Computed values

RuPSe [P21/c], Cl on Se's site, in the growth that favours it most by r²SCAN with HSE06 band edges -> formation energy (EF = Eg/2) 1.29 eV
wurtzite AlN [P63mc], interstitial N next to interstitial N by PBE0 -> Eb ((N_i–N_i)^•• from N_i^• + N_i^•, energy released on pairing) 1.91 eV, Eb ((N_i–N_i)^• from N_i^× + N_i^•, energy released on pairing) 2.07 eV, Eb ((N_i–N_i)^× from N_i^× + N_i^×, energy released on pairing) 1.61 eV, Eb ((N_i–N_i)′ from N_i′ + N_i^×, energy released on pairing) 0.91 eV, Eb ((N_i–N_i)′′ from N_i′ + N_i′, energy released on pairing) 0.17 eV
MgGeBr4 [C2/m] by HSE -> calculated band gap energy Eg of the free-standing monolayer 3.58 eV
rocksalt MgO, Al-for-Mg substitution next to a N-for-O substitution by HSE -> net spin moment at charge +2 2 Bohr magnetons, net spin moment at charge +1 1 Bohr magnetons, net spin moment at charge 0 0 Bohr magnetons
ScRhTe(111) [F-43m], Sc-terminated, with Rh beneath, from the bulk band edges by r²SCAN -> EA 2.4 eV
ringwoodite (Mg2SiO4), antisite Si on the Mg sublattice by r²SCAN with HSE06 band edges -> (2+/0) transition level above the valence band 5.12 eV, (2+/0) transition level below the conduction band 1.87 eV, (0/-) acceptor level above the valence band 6.72 eV, (0/-) acceptor level below the conduction band 0.27 eV
CuBO2 [I-42d], O-site vacancy, Δμ at the growth limit of lowest defect ΔHf by r²SCAN with HSE06 band edges (remark: further charges may be stable) -> formation energy (EF = Eg/2) 2.70 eV
W0.641Te0.359S2 [R3m], random alloy by r²SCAN+rVV10 (remark: The cell didn't keep the structure that is given, since its atoms moved up to 0.9 Å from their sites, so its values are those of a distorted form) -> average W–S bond length 2.43 angstrom, average Te–S bond length 2.78 angstrom